Crystal  Space group  Theory  ΔE_f [eV per atom]  measured
LuIn7Al24P32  P-43m  r2SCANh  -0.7  -
ZrIrSn  P-62m  DFT (PBEsol)  -0.8  -
wurtzite BP  -  r2SCAN+rVV10  -0.5  BP (cubic, F-43m): formation enthalpy = -29 kcal/mol (295 K, from violet phosphorus)
Mg₄Ta₂O₉  P3c1  r2SCAN meta-GGA  -3.1  -
SrLu2O4  Cmcm  r2SCAN meta-GGA  -3.6  -
Sr₂₃LuZr₄O₃₂  Cmmm  r2SCAN meta-GGA  -3.2  -
Hf2S  C2/m  r2SCAN meta-GGA  -1.0  -
Ta₆₃SbN₆₄  Fm-3m  r2SCAN meta-GGA  -0.9  -